Bi4Pd6O19 (I23, cubic) | r²SCAN | bare plasma frequency ω_pl: 1.11 eV | RMS Fermi velocity: 1.09 ×10⁵ m/s | ρ_0λ product: 46.3 ×10⁻¹⁶ Ω m²
PdAs (P63/mmc) | r²SCAN | interband part of Im ε(ω) at a photon energy of 3 eV: 8.5 | interband part of Im ε(ω) at a photon energy of 5 eV: 7.6
C13H16N2O5 (P-1) | r2SCAN+rVV10 shifted to the HSE06 gap | energy at which direct absorption first reaches 1 per micrometre: 3.46 eV | computed E_onset − E_g: 0.00 eV | energy at which direct absorption first reaches 10 per micrometre: 4.35 eV | direct absorption coefficient at 589 nm: 0.00 per μm | ideal PCE at 0.5 μm absorber thickness (direct transitions only): 1.1 %
ThRuSi3 (I4mm, tetragonal) | r²SCAN | Ru quadrupolar coupling constant C_Q (absolute value): 59.6 MHz | highest nuclear quadrupole resonance frequency of ruthenium: 17.9 MHz
MnFeO3 (Ibca, orthorhombic) | HSE | computed energy gap: 2.6 eV
TiTa3Ru4 (Pmmm, orthorhombic) | r²SCAN | density of states at the Fermi energy including spin-orbit interaction: 0.87 per eV per atom | cohesive energy including spin-orbit coupling: 6.92 eV/atom
KTlGeSeS2 (P-1, triclinic) | r2SCAN+rVV10 | VBM-referenced center of mass of the occupied Ge 4s partial DOS: -9.79 eV | n(Ge 4p) per atom summed over filled states: 2.2 | n(Se 4p) per atom summed over filled states: 4.7 | VBM-referenced center of mass of the occupied Se 4p partial DOS: -1.61 eV | n(S 3p) per atom summed over filled states: 4.6 | VBM-referenced center of mass of the occupied S 3p partial DOS: -2.29 eV
MgAuIn2 (Cmcm) | r²SCAN | electric field gradient (EFG) V_zz at magnesium nuclei: -1.72 ×10²¹ V/m² | electric field gradient asymmetry η at the magnesium nucleus: 0.94 | Mg quadrupolar coupling constant C_Q (absolute value): 8.29 MHz | highest nuclear quadrupole resonance frequency of magnesium: 2.21 MHz | electric field gradient (EFG) V_zz at indium nuclei: -2.37 ×10²¹ V/m² | electric field gradient asymmetry η at the indium nucleus: 0.12
Ca2Mg2As3 (C2/m) | r²SCAN | n(As 4s) per atom summed over filled states: 1.8 | VBM-referenced center of mass of the occupied As 4s partial DOS: -10.47 eV | n(As 4p) per atom summed over filled states: 4.8 | VBM-referenced center of mass of the occupied As 4p partial DOS: -2.35 eV
MgNbNi4 (F-43m, cubic) | r²SCAN (remark: metallic, and in good metals electrons carry most of the heat) | Pugh ratio (K/G): 2.09 | v_l: 6.29 km/s | transverse elastic wave velocity v_t: 3.40 km/s | average speed of sound: 3.79 km/s | Debye temperature: 486 K | minimal lattice thermal conductivity (k_min): 1.3 W/(m·K)
ZnPdF4 (C2/c, monoclinic) | r²SCAN | volume: 12 Å³/atom
Mg3Ni2PdIn3 (P-62m, hexagonal) | r²SCAN | interband part of Im ε(ω) at a photon energy of 0.5 eV: 65 | interband part of Im ε(ω) at a photon energy of 0.75 eV: 67 | interband part of Im ε(ω) at a photon energy of 1 eV: 44 | interband part of Im ε(ω) at a photon energy of 1.25 eV: 32 | interband part of Im ε(ω) at a photon energy of 1.5 eV: 19 | interband part of Im ε(ω) at a photon energy of 2 eV: 17
Ta4Ni4Ir5 (I4/m, tetragonal) | r²SCAN | volume: 14 Å³/atom
Y2CoF8 (C2/m) | HSE | magnitude of the largest Co magnetic moment within atomic spheres: 2.61 μ_B
Sr2Ni3ZnAs4 (P-4m2, tetragonal) | r²SCAN | real part ε_1 of the complex permittivity for 633 nm light: 0.11 | imaginary part of the dielectric function at 633 nm: 5.8
CoSb2O3I2 (P-1, triclinic) | r2SCAN+U+rVV10 shifted to the HSE06 gap | energy at which direct absorption first reaches 1 per micrometre: 3.27 eV | computed E_onset − E_g: 0.25 eV | energy at which direct absorption first reaches 10 per micrometre: 3.41 eV | direct absorption coefficient at 589 nm: 0.00 per μm | ideal PCE at 0.5 μm absorber thickness (direct transitions only): 2.2 %
TiW2 (Fmmm) | r²SCAN | abs. cross section per particle volume (small sphere in water, 400–700 nm): 12 μm²/μm³ | abs. cross section per particle volume (small sphere in water, 700–1350 nm): 5.0 μm²/μm³
Na2GeS3 (P21/c) | r2SCAN shifted to the HSE06 gap | refractive index n for 589 nm light polarised almost normal to the a–b plane: 2.11 | refractive index at 589 nm for light polarized at 8° to a: 2.15 | index of refraction for b-polarized light (589 nm): 2.16
FeB12H12 (P-1, triclinic) | r2SCAN+rVV10 | computed energy gap: 1.0 eV
MgRh4B4 (P42/nmc, tetragonal) | r²SCAN | mean Mg Bader volume: 5.8 Å^3 | mean Rh Bader volume: 15.8 Å^3 | mean B Bader volume: 7.9 Å^3
AgNiO(AsO4) (P-1, triclinic) | HSE | computed energy gap: 1.8 eV
SrTcO3 (Imma, orthorhombic) | r2SCAN shifted to the HSE06 gap | real part of the refractive index for E ∥ a at 589 nm: 2.72 | index of refraction for b-polarized light (589 nm): 2.72 | c-axis refractive index at 589 nm: 2.74
CsUTaO6 (Imma, orthorhombic) | r²SCAN | hole mass parallel to the c-axis: 2.1 m_e | b-axis hole mass m_h,b: 2.3 m_e | m_h* along a: 3.9 m_e
CsSr2OsO5 (Immm) | r²SCAN | density of states effective mass for electrons: 7.4 m_e | effective density of states in the conduction band at room temperature: 5e+20 cm^-3 | energy offset of the next same-spin conduction band: 0.00 eV | m_h*: 9.1 m_e | valence band DOS mass: 9.0 m_e | VB effective density of states at room temperature: 6.7e+20 cm^-3
RhIrAl2 (P4/mmm) | r²SCAN | mean Rh Bader volume: 21.0 Å^3 | mean Ir Bader volume: 23.2 Å^3 | mean Al Bader volume: 4.5 Å^3
MgVO2 (Fd-3m, cubic) | r2SCAN+U | separation of the two highest valence bands in the VBM spin channel: 0.03 eV
LiRh(CO3)2 (R-3) | r2SCAN shifted to the HSE06 gap | static refractive index n(0): 2.01 | optical permittivity ε_opt: 4.04 | 589 nm refractive index: 2.07 | double refraction at long wavelengths: 0.348 | birefringence Δn at 589 nm: 0.392 | reciprocal dispersive power: 21
CoV2O6 (C2/c, monoclinic) | r2SCAN+U | G-modulus: 31.6 GPa | tensile modulus: 81.8 GPa | Poisson's ratio ν: 0.30 | volumetric mass density: 3.56 g/cc | K: 66.0 GPa | universal elastic anisotropy index: 0.45
LaRhIr2B2 (Cmmm, orthorhombic), 193Ir Mössbauer effect | r²SCAN | chemical isomer shift of Ir relative to iridium metal: 0.17 mm/s
Ba2WS5 (I4mm, tetragonal) | r2SCAN+rVV10 | electric field gradient (EFG) V_zz at barium nuclei: 1.96 ×10²¹ V/m² | electric field gradient asymmetry η at the barium nucleus: 0.68 | Ba quadrupolar coupling constant C_Q (absolute value): 11.2 MHz | highest nuclear quadrupole resonance frequency of barium: 5.99 MHz | electric field gradient (EFG) V_zz at tungsten nuclei: 24.3 ×10²¹ V/m² | electric field gradient asymmetry η at the tungsten nucleus: 0.00
Ir2Zn3Al8 (Cmmm, orthorhombic) | r²SCAN | heat of formation: -0.4 eV/atom
NaLiZnS2 (P3m1, trigonal) | r²SCAN | avg. Bader charge (Na): 0.86 e | avg. Bader charge (Li): 0.87 e | avg. Bader charge (Zn): 0.90 e | avg. Bader charge (S): -1.32 e